DFT results

| Compound | Symmetry | Method | Lowest ω_opt(Γ) (< 0 if imaginary) [cm^-1] |
|---|---|---|---|
| MnPd2Cu | Fm-3m | HSE | 146.0 |